DFT (r2SCAN) run on titanium impurity at the CSL Σ3 (111)[11̄0] symmetric tilt boundary in face-centred cubic aluminum, lowest-energy site, one solute atom per 0.83 nm² (remark: may depend on the cell's size) finished: shortest Ti–Al interatomic distance involving the solute = 2.80 angstrom, Bader charge on the Ti solute atom = 0.90 e, Voronoi cell volume of the Ti solute = 15.7 Å3